Compound & Symmetry & System & Functional & Remark & Result & experiment \\
\hline
monoclinic Ga$_2$AlInP$_4$ & Cm, no. 8 & - & DFT-LDA & - & enthalpy of mixing ΔH$_{mix}$ from the C2/m end members GaAlP$_2$ and GaInP$_2$ 10.71 meV/atom & - \\
InNiPdTi & F-43m & - & OFR2 & - & mean atomic volume 15.1 Å³ per atom & - \\
Hf2CuAl & Amm2 & - & HSE06 hybrid DFT & - & mean atomic volume 18.3 Å³ per atom & - \\
SnNa$_2$GeTe$_4$ & Fmm2 & - & optB88-vdW & doubtful: the gap is so narrow that the bands may be crossed or inverted & calculated smallest direct gap 0.084 eV & - \\
TiNb$_2$HfC$_4$ & P2/m & - & PET-OMat-S (machine-learned potential) & - & mean atomic volume 11.4 Å³ per atom & - \\
Nb$_2$Ta$_4$C$_3$ & P31m & - & DFT (PBEsol) & - & min. optical phonon freq. at Γ (imag. as negative) 136.3 cm^-1; phonon-limited basal-plane resistivity at 300 K 19.76 μΩ-cm; phonon contribution to the c-axis resistivity at 300 K 16.24 μΩ-cm; λ 0.180; electronic mean free path at T = 300 K 15.42 nm & - \\
Zr3ZnPtNiAl3 & P-6 & - & r2SCAN meta-GGA & doubtful & phonon-limited basal-plane resistivity at 300 K 389.0 μΩ-cm; phonon contribution to the c-axis resistivity at 300 K 91.37 μΩ-cm; λ 0.834; electronic mean free path at T = 300 K 2.623 nm & - \\
Rb$_2$LiTeF & P4/mmm & - & N12-SX & - & calculated E$_g$ 1.58 eV & - \\
Ga$_2$ScN$_3$ & Imm2 & - & HSE06+BSE & - & n$_{BSE}$(589 nm) 2.523 & - \\
TaMg$_2$N$_3$ & C2/m & - & r2SCAN meta-GGA & - & ρ 7.232 g/cm3; average nearest-neighbor distance 2.127 Å; length of lattice vector a 5.350 Å; lattice constant b 9.251 Å; cell parameter along the c axis 5.351 Å; angle between the a and c axes of the conventional cell 109.6 deg & - \\
NbTl$_2$RbSe$_4$ & I-42m & 3 GPa & r²SCANh & - & calculated smallest direct gap 2.463 eV & - \\
Zn$_3$CdS$_2$Te$_2$ & R3m & - & r2SCAN meta-GGA & - & mean atomic volume 25.3 Å³ per atom & - \\
Pt$_2$SnS$_2$TeSe$_3$ & Cm & - & r²SCAN+D3(BJ) & - & mean atomic volume 22.8 Å³ per atom & - \\
AlZnTi & P-6m2 & in the unit cell of TiZnGa & optPBE-vdW & - & calculated E$_g$ 0.00 eV & - \\
Cd2SSe & Cm & - & r2SCAN meta-GGA & - & mean atomic volume 27.1 Å³ per atom & - \\
Rb4K2Au4BrCl & Imm2 & - & r²SCAN+D4 & doubtful: it includes the strain energy of another functional's geometry & enthalpy of mixing ΔH$_{mix}$ from the I4/mmm end members Rb$_6$Au$_4$BrCl and K$_6$Au$_4$BrCl 4.166 meV/atom & - \\
B7N5Sb2 & I-4m2 & - & TASK & - & density of states N(E) averaged over approximately E$_F$ ± 0.4 eV 0.142 states/eV per atom & - \\
InYSc$_6$O$_{12}$ & R-3 & - & HSEsol & - & mean atomic volume 12.2 Å³ per atom & - \\
Mo$_2$YLaN$_6$ & Amm2 & - & DFT (PBEsol) & doubtful & total (electronic + ionic) dielectric constant 26.3 & - \\
Nb$_6$TeSe & Pm-3 & - & PET-OMAD-S (machine-learned potential) & - & compression modulus 168 GPa & - \\
MoV$_3$ & C2/m & - & DFT-LDA & - & density of states N(E) averaged over approximately E$_F$ ± 0.4 eV 1.234 states/eV per atom & - \\
PtSnO$_4$ & I4$_1$md & - & DFT (PBEsol) & - & min. optical phonon freq. at Γ (imag. as negative) -51.59 cm^-1 & - \\
ScBaSiF & P4/nmm & - & BLYP & doubtful & hole conductivity effective mass (directional harmonic mean) 1.049 m_0 & - \\
Mn$_2$YSi$_2$ & I4/mmm & in the unit cell of ScMn$_2$Si$_2$ & r2SCAN meta-GGA & - & density of states N(E) averaged over approximately E$_F$ ± 0.2 eV 0.509 states/eV per atom; spin polarization P close to the Fermi level -27.30 %; largest local magnetic moment (spin contribution) 2.286 μB & unstrained Mn2YSi2 (I4/mmm): ordered moment = 2.4 μB (for Mn) \\
AgLaSi & I4$_1$md & - & HSE06 hybrid DFT & - & min. optical phonon freq. at Γ (imag. as negative) 63.19 cm^-1 & - \\
Pt$_3$Ti$_3$GeSi$_2$ & Imm2 & - & GLLB-SC & doubtful & conduction-band effective mass 0.57 m_0 & - \\
ZrBa$_2$S$_2$Se$_2$ & I4/mmm & - & r2SCAN meta-GGA & - & min. optical phonon freq. at Γ (imag. as negative) 58.43 cm^-1; κ$_l$,avg (300 K) 2.182 W/(m·K); κ$_L$ (⊥ c, 300 K) 2.592 W/(m·K); lattice thermal conductivity in the c direction at 300 K 1.363 W/(m·K); average κ$_L$ at 300 K (isotopically pure) 2.205 W/(m·K) & - \\
ZnRu$_2$Nb & Fm-3m & 10 GPa & DFT (PBEsol) & - & mean atomic volume 13.7 Å³ per atom & - \\
LuAuSi & P63mc & - & rSCAN & - & formation energy per atom -0.81 eV/atom & - \\
MoW$_5$ & P4/mmm & in the unit cell of Nb$_5$Mo & vdW-DF2 & - & density of states N(E) averaged over approximately E$_F$ ± 0.2 eV 0.583 states/eV per atom & - \\
IrBaGe & P4/nmm & - & SevenNet-0 (machine-learned potential) & - & mean atomic volume 29.1 Å³ per atom & - \\
CaZrN2 & R-3m & at 3 GPa & r2SCAN meta-GGA & - & length of lattice vector a 3.296 Å; cell parameter along the c axis 16.72 Å; ρ 5.044 g/cm3; average nearest-neighbor distance 2.307 Å; shortest Ca nearest-neighbour distance 2.478 Å; first-shell Ca bond distance (max.) 2.478 Å & - \\